Simulation summary

NH4WCl6 (C2/c) / r2SCAN+U+rVV10 shifted to the HSE06 gap / long-wavelength refractive index 2.13 / electronic contribution to the dielectric constant 4.53 / refractive index at 589 nm 2.42 / birefringence in the long-wavelength limit 0.087 / Δn at 589 nm 0.177 / energy at which direct absorption first reaches 1 per micrometre 1.50 eV
Rb5LiNiSi2O8 (C2/c) / r2SCAN+U shifted to the HSE06 gap / long-wavelength refractive index 1.61 / electronic contribution to the dielectric constant 2.58 / refractive index at 589 nm 1.62 / birefringence in the long-wavelength limit 0.052 / Δn at 589 nm 0.060 / constringence 49
Ag3PS3 (#161) / r2SCAN shifted to the HSE06 gap / long-wavelength refractive index 2.63 / electronic contribution to the dielectric constant 6.93 / refractive index at 589 nm 2.86 / birefringence in the long-wavelength limit 0.178 / Δn at 589 nm 0.237 / energy at which direct absorption first reaches 1 per micrometre 2.75 eV
C7H10CuF6NS2 (#15) / r2SCAN+rVV10 shifted to the HSE06 gap / long-wavelength refractive index 1.77 / electronic contribution to the dielectric constant 3.15 / refractive index at 589 nm 1.84 / birefringence in the long-wavelength limit 0.370 / Δn at 589 nm 0.469 / constringence 13
Ca10(AsO4)6Se (#147) / r2SCAN shifted to the HSE06 gap / long-wavelength refractive index 1.79 / electronic contribution to the dielectric constant 3.21 / refractive index at 589 nm 1.82 / birefringence in the long-wavelength limit 0.000 / Δn at 589 nm 0.001 / constringence 41
C11H14O2S (#4) / r2SCAN+rVV10 shifted to the HSE06 gap / long-wavelength refractive index 1.73 / electronic contribution to the dielectric constant 2.98 / refractive index at 589 nm 1.75 / birefringence in the long-wavelength limit 0.161 / Δn at 589 nm 0.177 / constringence 36
ErOBr (#129) / r2SCAN+rVV10 shifted to the HSE06 gap / long-wavelength refractive index 1.98 / electronic contribution to the dielectric constant 3.93 / refractive index at 589 nm 2.02 / birefringence in the long-wavelength limit 0.098 / Δn at 589 nm 0.106 / constringence 39
AcCoN3 (#12) / r2SCAN shifted to the HSE06 gap / long-wavelength refractive index 2.93 / electronic contribution to the dielectric constant 8.59 / refractive index at 589 nm 3.25 / birefringence in the long-wavelength limit 1.271 / Δn at 589 nm 2.258 / energy at which direct absorption first reaches 1 per micrometre 1.81 eV
Rb3B6O10Br (#160) / r2SCAN shifted to the HSE06 gap / long-wavelength refractive index 1.61 / electronic contribution to the dielectric constant 2.58 / refractive index at 589 nm 1.62 / birefringence in the long-wavelength limit 0.037 / Δn at 589 nm 0.039 / constringence 65
Sr2MnHfO6 (I4/m) / r2SCAN+U shifted to the HSE06 gap / long-wavelength refractive index 2.17 / electronic contribution to the dielectric constant 4.71 / refractive index at 589 nm 2.25 / birefringence in the long-wavelength limit 0.002 / Δn at 589 nm 0.001 / constringence 19
Lu3Y13O24 (#5) / r2SCAN shifted to the HSE06 gap / long-wavelength refractive index 1.89 / electronic contribution to the dielectric constant 3.58 / refractive index at 589 nm 1.92 / birefringence in the long-wavelength limit 0.001 / Δn at 589 nm 0.002 / constringence 46
Na2PbAt4 (#65) / r2SCAN shifted to the HSE06 gap+SOC / long-wavelength refractive index 2.47 / electronic contribution to the dielectric constant 6.12 / refractive index at 589 nm 3.23 / birefringence in the long-wavelength limit 0.096 / Δn at 589 nm 0.779 / energy at which direct absorption first reaches 1 per micrometre 2.10 eV
Mg3MnS4 (#13) / r2SCAN shifted to the HSE06 gap / long-wavelength refractive index 2.30 / electronic contribution to the dielectric constant 5.27 / refractive index at 589 nm 2.38 / birefringence in the long-wavelength limit 0.004 / Δn at 589 nm 0.005 / constringence 22
Lu2CI2 (R-3m) / r2SCAN+rVV10 shifted to the HSE06 gap / long-wavelength refractive index 2.79 / electronic contribution to the dielectric constant 7.78 / refractive index at 589 nm 3.01 / birefringence in the long-wavelength limit 0.267 / Δn at 589 nm 0.153 / energy at which direct absorption first reaches 1 per micrometre 1.75 eV
K2TaH7 (#15) / r2SCAN shifted to the HSE06 gap / long-wavelength refractive index 1.94 / electronic contribution to the dielectric constant 3.75 / refractive index at 589 nm 2.01 / birefringence in the long-wavelength limit 0.189 / Δn at 589 nm 0.273 / constringence 16
K2SrI2Cl2 (#139) / r2SCAN shifted to the HSE06 gap+SOC / long-wavelength refractive index 1.69 / electronic contribution to the dielectric constant 2.87 / refractive index at 589 nm 1.73 / birefringence in the long-wavelength limit 0.033 / Δn at 589 nm 0.037 / constringence 28
KAg2LaCl6 (R3) / r2SCAN+rVV10 shifted to the HSE06 gap / long-wavelength refractive index 1.80 / electronic contribution to the dielectric constant 3.23 / refractive index at 589 nm 1.83 / birefringence in the long-wavelength limit 0.004 / Δn at 589 nm 0.004 / constringence 32
Ba3MgSi2O8 (#147) / r2SCAN shifted to the HSE06 gap / long-wavelength refractive index 1.78 / electronic contribution to the dielectric constant 3.16 / refractive index at 589 nm 1.80 / birefringence in the long-wavelength limit 0.013 / Δn at 589 nm 0.014 / constringence 59
silver(I) tricyanomethanide (#46) / r2SCAN+rVV10 shifted to the HSE06 gap / long-wavelength refractive index 1.88 / electronic contribution to the dielectric constant 3.54 / refractive index at 589 nm 1.93 / birefringence in the long-wavelength limit 0.358 / Δn at 589 nm 0.396 / constringence 23
orthorhombic silicon diarsenide / r2SCAN+rVV10 shifted to the HSE06 gap / long-wavelength refractive index 3.28 / electronic contribution to the dielectric constant 10.8 / refractive index at 589 nm 3.83 / birefringence in the long-wavelength limit 0.185 / Δn at 589 nm 0.197 / energy at which direct absorption first reaches 1 per micrometre 1.80 eV
Rb2K2IrO4 (#12) / r2SCAN shifted to the HSE06 gap / long-wavelength refractive index 1.86 / electronic contribution to the dielectric constant 3.44 / refractive index at 589 nm 1.94 / birefringence in the long-wavelength limit 0.279 / Δn at 589 nm 0.350 / energy at which direct absorption first reaches 1 per micrometre 2.42 eV
barium hydroxide bromide (#186) / r2SCAN shifted to the HSE06 gap / long-wavelength refractive index 1.70 / electronic contribution to the dielectric constant 2.89 / refractive index at 589 nm 1.73 / birefringence in the long-wavelength limit 0.012 / Δn at 589 nm 0.011 / constringence 40
UNp2O6 (Immm) / r2SCAN shifted to the HSE06 gap / long-wavelength refractive index 2.58 / electronic contribution to the dielectric constant 6.67 / refractive index at 589 nm 3.69 / birefringence in the long-wavelength limit 0.586 / Δn at 589 nm 1.811 / energy at which direct absorption first reaches 1 per micrometre 2.00 eV
C18H17F3N2 (#2) / r2SCAN+rVV10 shifted to the HSE06 gap / long-wavelength refractive index 1.77 / electronic contribution to the dielectric constant 3.12 / refractive index at 589 nm 1.84 / birefringence in the long-wavelength limit 0.280 / Δn at 589 nm 0.388 / constringence 13